## planar-constrained hexagonal h-AlN with 8.33% of the cations replaced by Ca and 8.33% by Hf, εxx = εyy = -2% referred to the wurtzite phase's (0001) plane, one SQS realization, Al40Ca4Hf4N48
PBEsol results
remark: not checked against measurements
relative energy (wurtzite film = 0): 470.4 meV per formula unit

## ZnO:Cd (8.33 cat%), layered hexagonal structure with the layers fixed flat, εxx = εyy = +2% referred to the wurtzite phase's (0001) plane, one SQS realization, Zn44Cd4O48
PBEsol results
remark: not checked against measurements
relative energy (wurtzite film = 0): 152.2 meV per formula unit

## GaN:Gd (33.3 cat%), layered hexagonal structure with the layers fixed flat, εxx = εyy = +1% referred to the wurtzite phase's (0001) plane, one SQS realization, Ga32Gd16N48
PBEsol results
remark: not checked against measurements
relative energy (wurtzite film = 0): 294.6 meV per formula unit

## planar-constrained hexagonal h-AlN with 8.33% of the cations replaced by Mg and 8.33% by Si, εxx = εyy = -3% referred to the wurtzite phase's (0001) plane, one SQS realization, Al40Mg4Si4N48
LDA results
remark: not checked against measurements
relative energy (wurtzite film = 0): 644.5 meV per formula unit

## planar-constrained hexagonal h-GaN with 16.7% of the cations replaced by Ca and 16.7% by Hf, εxx = εyy = +2% referred to the wurtzite phase's (0001) plane, one SQS realization, Ga32Ca8Hf8N48
LDA results
remark: not checked against measurements
relative energy (wurtzite film = 0): 235.7 meV per formula unit

## planar-constrained hexagonal h-AlN with 8.33% of the cations replaced by Ca and 8.33% by Ti, εxx = εyy = +3% referred to the wurtzite phase's (0001) plane, one SQS realization, Al40Ca4Ti4N48
r2SCAN results
remark: not checked against measurements
relative energy (wurtzite film = 0): 182.4 meV per formula unit

## planar-constrained hexagonal h-AlN with 16.7% of the cations replaced by Mg and 16.7% by Hf, εxx = εyy = -2% referred to the wurtzite phase's (0001) plane, one SQS realization, Al32Mg8Hf8N48
PBEsol results
remark: not checked against measurements
relative energy (wurtzite film = 0): 365.9 meV per formula unit

## AlN with 6.25% cation-site Zr doping compensated by 2.08% cation-site vacancies in the layered-hexagonal (h-BN-type) phase, layers held planar, εxx = εyy = +3% referred to the wurtzite phase's (0001) plane, one SQS realization, Al44Zr3N48
HSE06 on r2SCAN+rVV10 geometries results
remark: not checked against measurements
relative energy (wurtzite film = 0): 138.9 meV per formula unit

## planar-constrained hexagonal h-AlN with 8.33% of the cations replaced by Ca and 8.33% by Zr, εxx = εyy = -1% referred to the wurtzite phase's (0001) plane, one SQS realization, Al40Ca4Zr4N48
PBEsol results
remark: not checked against measurements
relative energy (wurtzite film = 0): 389.4 meV per formula unit

## planar-constrained hexagonal h-GaN with 8.33% of the cations replaced by Mg and 8.33% by Hf, εxx = εyy = -2% referred to the wurtzite phase's (0001) plane, one SQS realization, Ga40Mg4Hf4N48
r2SCAN results
remark: not checked against measurements
relative energy (wurtzite film = 0): 538.4 meV per formula unit

## AlN with 6.25% cation-site Si doping compensated by 2.08% cation-site vacancies in the layered-hexagonal (h-BN-type) phase, layers held planar, εxx = εyy = -3% referred to the wurtzite phase's (0001) plane, one SQS realization, Al44Si3N48
HSE06 on r2SCAN+rVV10 geometries results
remark: not checked against measurements
relative energy (wurtzite film = 0): 633.0 meV per formula unit

## layered hexagonal (held flat) GaN with Ca on 16.7% of the cation sites and Si on 16.7% of the cation sites, clamped to the wurtzite phase's (0001) plane at +2% biaxial strain, one quasi-random Ga32Ca8Si8N48 cell
HSE06 on r2SCAN+rVV10 geometries results
remark: not checked against measurements
relative energy (wurtzite film = 0): 438.8 meV per formula unit

## planar-constrained hexagonal h-GaN with 8.33% of the cations replaced by Mg and 8.33% by Zr, εxx = εyy = +2% referred to the wurtzite phase's (0001) plane, one SQS realization, Ga40Mg4Zr4N48
PBEsol results
remark: not checked against measurements
relative energy (wurtzite film = 0): 321.2 meV per formula unit

## layered hexagonal (held flat) AlN with Zn on 8.33% of the cation sites and Hf on 8.33% of the cation sites, clamped to the wurtzite phase's (0001) plane at -2% biaxial strain, one quasi-random Al40Zn4Hf4N48 cell
PBEsol results
remark: not checked against measurements
relative energy (wurtzite film = 0): 470.2 meV per formula unit

## GaN:In (16.7 cat%), layered hexagonal structure with the layers fixed flat, εxx = εyy = +3% referred to the wurtzite phase's (0001) plane, one SQS realization, Ga40In8N48
LDA results
remark: not checked against measurements
relative energy (wurtzite film = 0): 413.1 meV per formula unit

## planar-constrained hexagonal h-AlN with 16.7% of the cations replaced by Zn and 16.7% by Ti, εxx = εyy = -3% referred to the wurtzite phase's (0001) plane, one SQS realization, Al32Zn8Ti8N48
PBEsol results
remark: not checked against measurements
relative energy (wurtzite film = 0): 527.0 meV per formula unit